Computed values

With RPBE//rev-vdW-DF2, we obtain for the surface reaction Ru(CH3)Cl(CO)3_ads → RuCl(CO)3_ads + CH3_ads over Ru(0001) (remark: no saddle, as the path falls straight to the products) a barrier along the proposed path, relative to the adsorbed reactant of 0.26 eV.
Calculations on dissociation of adsorbed MoO(acac) into adsorbed MoO and adsorbed acetylacetonate on the (321) surface of Mo (acac: acetylacetonate) with optB88-vdW//rev-vdW-DF2 (remark: the same calculation in rev-vdW-DF2 missed its lab check; the barrier may be far too high, as the path may not begin at the reactant's lowest pose; no saddle, as the path falls straight to the products) yield a barrier along the proposed path, relative to the adsorbed reactant of 1.30 eV.